Simulation summary

| crystal | symmetry | theory | remark | mixing enthalpy with respect to P1 Mg₂Zn₄Se₄STe and P1 Cd₂Zn₄Se₄STe [meV per atom] |
|---|---|---|---|---|
| MgCdZn₄Se₄STe | P1 | DFT (LDA) | doubtful: it includes the strain energy of another functional's geometry | 3.856 |